| Crystal | Case | Theory | Remark | Result |
|---|---|---|---|---|
| amorphous HfO$_2$ surface with an OH density of 6.7 nm⁻² | reaction O-H* + SnCl4 → O-SnCl3* + HCl, 1.19 nm² surface unit cell, gas-phase pressure of 10 Pa | transition-state theory on r²SCAN+rVV10 | this method missed its lab check on sticking probabilities; a lower path may exist; one patch of a glass that a learned potential made; the saddle may be that of another motion | log10 of the site-normalized net reaction rate in s⁻¹ at 150 °C, with competing channels neglected -3.3; log10 of the site-normalized net reaction rate in s⁻¹ at 250 °C, with competing channels neglected 0.0; log10 of the site-normalized net reaction rate in s⁻¹ at 350 °C, with competing channels neglected 2.2; log10 of the site-normalized net reaction rate in s⁻¹ at 450 °C, with competing channels neglected 3.6 |
| decomposition of adsorbed Al(Me-amd)I to adsorbed AlI and adsorbed Me-amd on Al$_3$Sc(111) terminated by both Al and Sc | Me-amd: N,N'-dimethylacetamidinate | harmonic transition-state theory on optB88-vdW//rev-vdW-DF2 | the same calculation in rev-vdW-DF2 missed its lab check on barriers; DFT didn't follow the whole path | log10 of the forward rate constant in s⁻¹ at 200 °C 5.6; log10 of the forward rate constant in s⁻¹ at 300 °C 6.5; log10 of the forward rate constant in s⁻¹ at 400 °C 7.1; lg(k$_{rev}$/s⁻¹) at 300 °C, site-normalised, unit coverages 10.3 |